Compound  Space group  System  Theory  Remark  Result
Pt4CoCuAl6  I4/mmm  -  AM05  -  near-Fermi-level density of states (DOS, window half-width ≈ 0.4 eV) 0.359 states/eV per atom
CaTiSb2  R-3m  zirconium replacing titanium, site fraction 1/7  HISS  -  near-Fermi-level density of states (DOS, window half-width ≈ 0.4 eV) 0.191 states/eV per atom
Ti6NO  P-31c  -  DFT-PBEsol  -  near-Fermi-level density of states (DOS, window half-width ≈ 0.4 eV) 0.742 states/eV per atom
C15 TiCr2  -  calcium replacing titanium, site fraction 1/8  DFT-PBEsol  -  near-Fermi-level density of states (DOS, window half-width ≈ 0.4 eV) 0.880 states/eV per atom
ScPt12Sn3  P4/mmm  -  vdW-DF3-opt1  -  near-Fermi-level density of states (DOS, window half-width ≈ 0.4 eV) 0.441 states/eV per atom
Nb2VWC3  R3m  neutral niobium vacancy (3-fold site), supercell size: 28 atoms  DFT-r2SCAN  -  near-Fermi-level density of states (DOS, window half-width ≈ 0.4 eV) 0.486 states/eV per atom
Sn2SiGe3  I-4m2  neutral germanium vacancy (next to 4 Sn), supercell size: 30 atoms  DFT (LDA)  -  near-Fermi-level density of states (DOS, window half-width ≈ 0.4 eV) 0.181 states/eV per atom
Ti3MoAlCo  Amm2  -  DFT-PBEsol  -  near-Fermi-level density of states (DOS, window half-width ≈ 0.4 eV) 0.797 states/eV per atom; spin polarization near the Fermi level 4.04 %; maximum atom-resolved spin moment 0.491 μ_B; ΔH_mix relative to Ti3MoAl2 (Cmmm) and Ti3MoCo2 (Cmmm) 46.46 meV per atom
Mo7Cr  R-3m  -  DFT (LDA)  -  near-Fermi-level density of states (DOS, window half-width ≈ 0.4 eV) 0.761 states/eV per atom
V4Cr2Mn3  P-3m1  -  DFT-PBEsol  -  near-Fermi-level density of states (DOS, window half-width ≈ 0.4 eV) 0.758 states/eV per atom
YCuAl2  C2/m  neutral aluminum vacancy, supercell size: 36 atoms  r2SCAN+rVV10  -  near-Fermi-level density of states (DOS, window half-width ≈ 0.4 eV) 0.497 states/eV per atom
PtPdAg14  Amm2  -  r2SCAN+D3(BJ)-ATM  -  near-Fermi-level density of states (DOS, window half-width ≈ 0.4 eV) 0.294 states/eV per atom
Zr4GaPN2  P-6m2  -  r2SCAN+D3(BJ)-ATM  -  near-Fermi-level density of states (DOS, window half-width ≈ 0.4 eV) 0.288 states/eV per atom
Ba2Pt2InPbGe4  P4mm  -  DFT-r2SCAN  -  near-Fermi-level density of states (DOS, window half-width ≈ 0.4 eV) 0.349 states/eV per atom
Sc2ZrAl6  P6/mmm  -  DFT-r2SCAN  -  near-Fermi-level density of states (DOS, window half-width ≈ 0.4 eV) 0.346 states/eV per atom
C15 YbFe2  Fd-3m  zinc replacing iron, site fraction 1/16  DFT-HSE06  -  near-Fermi-level density of states (DOS, window half-width ≈ 0.4 eV) 0.683 states/eV per atom; spin polarization near the Fermi level -73.25 %; net spin magnetic moment per cell 35.91 μ_B; maximum atom-resolved spin moment 2.801 μ_B
Rh3Al  P4/mbm  cobalt replacing rhodium (12-fold site), site fraction 1/24  PBEsol+SOC  -  near-Fermi-level density of states (DOS, window half-width ≈ 0.4 eV) 0.926 states/eV per atom; net spin magnetic moment per cell 1.237 μ_B; maximum atom-resolved spin moment 1.235 μ_B; maximum absolute site-resolved orbital moment m_orb 0.110 μ_B
Ru2NiB2  P4/mbm  neutral boron vacancy, supercell size: 40 atoms  DFT-r2SCAN  -  near-Fermi-level density of states (DOS, window half-width ≈ 0.4 eV) 0.625 states/eV per atom
Co3AgCu3  Cm  -  v2-sregTM  -  near-Fermi-level density of states (DOS, window half-width ≈ 0.4 eV) 0.622 states/eV per atom; spin polarization near the Fermi level -52.91 %; maximum atom-resolved spin moment 1.776 μ_B
ZrTe  P-6m2  Cl substituting for Te, 1 in 18  SOGGA11  -  near-Fermi-level density of states (DOS, window half-width ≈ 0.4 eV) 0.407 states/eV per atom
FePt2Ni  P4/mmm  vanadium replacing nickel, site fraction 1/8  DFT-r2SCAN  doubtful  near-Fermi-level density of states (DOS, window half-width ≈ 0.4 eV) 0.630 states/eV per atom; spin polarization near the Fermi level -55.07 %; net spin magnetic moment per cell 37.53 μ_B; maximum atom-resolved spin moment 3.491 μ_B
Ru2Rh3CoAl6  I4/mmm  neutral Ru-on-Rh antisite (site 2 of 2), 24-atom cell  DFT (LDA)  -  near-Fermi-level density of states (DOS, window half-width ≈ 0.4 eV) 0.392 states/eV per atom
Ba5Ga2Al3Sn  P-6m2  neutral tin vacancy, supercell size: 44 atoms  v2-sregTM  doubtful  near-Fermi-level density of states (DOS, window half-width ≈ 0.4 eV) 0.416 states/eV per atom
CaInGe  P63/mmc  -  DFT-r2SCAN  -  near-Fermi-level density of states (DOS, window half-width ≈ 0.4 eV) 0.190 states/eV per atom